Simulation summary

InCdSbS [R3m, no. 160] was studied in PBEsol, where its ΔEf equals -0.29 eV atom⁻¹.
Ni6PtPd5Fe2Mn2 [Fmmm, no. 69] was studied in PET-OMat-S (machine-learned potential), where its ΔEf equals -0.14 eV atom⁻¹.
CuCoCa2O4 [Cmmm, no. 65] was studied in r²SCAN (remark: doubtful), where its ΔEf equals -1.99 eV atom⁻¹.
Within LDA, Cu4NiCo [Cm, no. 8] (remark: doubtful: it includes the strain energy of another functional's geometry) is found to have a ΔEf of 0.11 eV atom⁻¹.